Calculated properties

r²SCAN+rVV10 gives a shorted capacitor of polar (Pca21) Hf0.5Zr0.5O2 (001) on Ti-ended TiN(111) and under Ta(110) (8 cation planes thick, ordered alloy, rock-salt TiN and bcc Ta strained to fit the film, abrupt single-domain model, polarization counted from cubic fluorite, polarized away from the top interface) (remark: the same calculation in HSE06 missed its lab check; the film became distorted at an interface) an n-type Schottky barrier with polarisation pointing away from the interface of 1.05 eV, a φBn at the interface where P points from the film into the electrode of 0.40 eV, a hole Schottky barrier height with polarization pointing away from the interface of 3.53 eV and a hole barrier Φh at the interface with positive bound polarization charge of 4.18 eV.